DFT results

r²SCAN+SOC run on HfZrCS [R3m] finished: density of states within about 0.4 eV of the Fermi level = 0.153 states/eV per atom
GGA-PBEsol run on ZrTi3Ta6Si8 [P1] finished: density of states within about 0.4 eV of the Fermi level = 0.417 states/eV per atom, energy of mixing from Ti2Ta3Si4 and Zr2Ta3Si4 in the P21/c structure = 2.862 meV/atom
HSE06+D3(BJ) run on Ca4H2F2Br3Cl [Fmm2] finished: calculated band gap = 5.44 eV
GGA-PBEsol run on Au₂CuIn₂Sn [P4̄m2], Pd-on-Cu substitution (Pd_Cu), 1 out of 4 finished: density of states within about 0.4 eV of the Fermi level = 0.386 states/eV per atom
HSE06 hybrid DFT run on La2Ni4GeSi3 [P-4m2] finished: density of states within about 0.4 eV of the Fermi level = 0.458 states/eV per atom
r²SCAN+D3(BJ)+SOC run on Cd₄Hg₄S₅Te₃ [Pm], In-on-Cd substitution (In_Cd) (site 1 of 4), 1 out of 8 finished: calculated gap between filled and empty levels = 0.000 eV
r²SCAN+rVV10 run on PbCd₅S₃Te₃ [Cm], neutral S monovacancy (V_S) (site 2 of 3), cell size N_atoms = 36 finished: calculated widest gap near the Fermi level = 1.316 eV, calculated gap between filled and empty levels = 1.316 eV
HSE06 hybrid DFT run on Cs₂ThCl₆ [Fm3̄m], Ba-on-Cs substitution (Ba_Cs), 1 out of 8 (remark: doubtful: it includes the strain energy of another functional's geometry) finished: substitution energy = 1.65 eV